{"compound": "tetragonal Sr2Fe2OSe2F2", "space_group": "I4/mmm, no. 139", "method": "r2SCAN", "electrons per atom (filled shells, Fe 3d)": 6.3, "band centre from the valence band top (filled shells, Fe 3d) [eV]": -3.09, "electrons per atom (filled shells, O 2p)": 5.2, "band centre from the valence band top (filled shells, O 2p) [eV]": -5.26, "electrons per atom (filled shells, Se 4p)": 5.2, "band centre from the valence band top (filled shells, Se 4p) [eV]": -3.05}
{"compound": "tetragonal CaNiAgGe", "space_group": "P4/nmm, no. 129", "method": "r2SCAN", "electrons per atom (filled shells, Ni 3d)": 8.9, "band centre from the Fermi level (filled shells, Ni 3d) [eV]": -2.23, "electrons per atom (filled shells, Ag 4d)": 9.9, "band centre from the Fermi level (filled shells, Ag 4d) [eV]": -4.87, "electrons per atom (filled shells, Ge 4s)": 1.6, "band centre from the Fermi level (filled shells, Ge 4s) [eV]": -8.96}
{"compound": "ScZrPd4Ga2", "space_group": "P-6m2", "method": "r2SCAN", "volume [Å³ per atom]": 17.0}
{"compound": "calcite (CaCO3)", "method": "r2SCAN", "bulk over shear modulus": 2.49, "longitudinal sound speed [km/s]": 6.86, "transverse sound speed [km/s]": 3.51, "mean sound speed [km/s]": 3.93, "Debye temperature [K]": 508, "minimum lattice thermal conductivity [W/(m K)]": 1.5, "observed": "longitudinal speed of sound 6.64 km/s (calcite), transverse speed of sound 3.39 km/s (calcite, isotropic average, natural mineral), Debye temperature 494.8 K (calcite, single crystal, 298 K, from elastic constants, Hill average from single-crystal elastic constants, ultrasonic pulse)"}
{"compound": "β-KSiH3", "space_group": "Pnma", "method": "r2SCAN", "gap slope with pressure [meV/GPa]": -202, "theoretical gap slope with log volume [eV]": 2.71, "theoretical least direct gap slope with log volume [eV]": 2.71, "hydrostatic bulk modulus [GPa]": 13.4}
{"compound": "hexagonal Sc2Al", "space_group": "P63/mmc, no. 194", "method": "r2SCAN", "interband ε2 (0.5 eV)": 24, "interband ε2 (0.75 eV)": 24, "interband ε2 (1 eV)": 34, "interband ε2 (1.25 eV)": 34, "interband ε2 (1.5 eV)": 23, "interband ε2 (2 eV)": 13}
{"compound": "LuAlO3", "space_group": "Imma", "method": "r2SCAN + SOC", "valence spin splitting [meV]": 0.00, "valence spin splitting coefficient α [eV Å]": 0.00, "conduction spin splitting [meV]": 0.00, "conduction spin splitting coefficient α [eV Å]": 0.00}
{"compound": "hexagonal Mn4NiAuN2", "space_group": "P-6m2, no. 187", "method": "r2SCAN", "quadrupole coupling size (N) [MHz]": 0.477, "highest NQR line (N) [MHz]": 0.393}
{"compound": "C14H14N4", "space_group": "P-1", "method": "r2SCAN+rVV10", "energy above hull [meV/atom]": 230, "cohesive energy [eV/atom]": 4.97, "density [g/cm³]": 1.38}
{"compound": "orthorhombic Hf4Zn3Ga", "space_group": "Pmm2, no. 25", "method": "r2SCAN", "elastic constant (C44) [GPa]": 82.7, "elastic constant (C55) [GPa]": 76.1, "elastic constant (C66) [GPa]": 121}
{"compound": "AuGe2Te2", "space_group": "C2/c", "method": "r2SCAN+rVV10", "elastic constant (C11) [GPa]": 85.6, "elastic constant (C12) [GPa]": 50.4, "elastic constant (C13) [GPa]": 33.1, "elastic constant (C22) [GPa]": 88.1, "elastic constant (C23) [GPa]": 34.0, "elastic constant (C33) [GPa]": 75.3}
{"compound": "Sc3CoNi8", "space_group": "R3m", "method": "r2SCAN", "magnetisation [T]": 0.23, "spin polarisation at Fermi level [%]": -52}